Computed values

compound & case & functional & remark & mean O 1s ΔBE (initial state, same atoms, defective minus defect-free) [eV] \\
\hline
a-In–Ga–Zn–O with cation ratio In:Ga:Zn = 2:3:1 & 12 non-hydroxyl O atoms (those within 4 Å of the defect) at interstitial H (charge +1; as a hydroxyl; nearest metals Zn at 2.3 Å, Zn at 2.4 Å, Ga at 2.4 Å, Ga at 2.5 Å and In at 3.0 Å) & r2SCAN & not checked against measurements; a learned potential made the glass; without the cell's charged background, about 0.2 eV higher per unit of positive charge & 0.05 \\